Calculations on ordered As2Te1.5S1.5 (space group No. 8) ((001) plane strained biaxially by +1.2%) with HSE06+D3 yield a calculated E_gap of 1.13 eV.